amorphous SiO2 with 4.1 OH per nm², phenylphosphonic acid adsorbed, 1.45 nm² cell, gas at 10 Pa; transition-state theory on ωB97M-V//r2SCAN+rVV10 (remark: not checked against measurements; one patch of a glass that a learned potential made; the slab has a lower form); log10(θ) at adsorption-desorption equilibrium for the intact molecule, 250 °C, reactions ignored -0.3